Computed values

| Crystal | Symmetry | Theory | Result |
|---|---|---|---|
| tetragonal Rb$_{2}$Ir$_{2}$PtGe$_{3}$ | P$\bar{4}$2m | DFT-r2SCAN | average volume per atom 27.2 Å³ per atom |
| rhombohedral ScV$_{7}$O$_{19}$ | R$\bar{3}$ | DFT-r2SCAN | K$_{0}$ 5 GPa |
| tetragonal Mn$_{2}$Fe$_{2}$BAs$_{2}$ | I4/m | DFT-r2SCAN | K$_{0}$ 119 GPa |
| monoclinic Sc$_{2}$GaHfSe$_{6}$ | C2/m | r2SCAN+rVV10 | K$_{0}$ 30 GPa |
| dolomite-type BaSn(BO$_{3}$)$_{2}$ | - | derived from HSE06, and from the study of self-trapping (r2SCAN, with the carrier's self-interaction removed), with any spin-orbit correction | computed self-trapped electron level above the VBM (any SOC correction included in the gap) 3.22 eV |
| rhombohedral MgGeWN$_{4}$ | R3 | DFT-HSE06 | computed smallest direct gap 3.66 eV; computed band gap including spin-orbit coupling 3.65 eV |
| (111) Heusler Ni$_{2}$MnIn surface | - | DFT-r2SCAN | surface energy 1.74 J/m² |
| triclinic Ta$_{4}$VSb$_{11}$O$_{32}$ | P1 | DFT-r2SCAN | theoretical density 6.84 g/cm3; formation energy ΔE$_{cp}$ relative to the most competing phases 7 meV atom⁻¹; cohesive energy 5.23 eV per atom |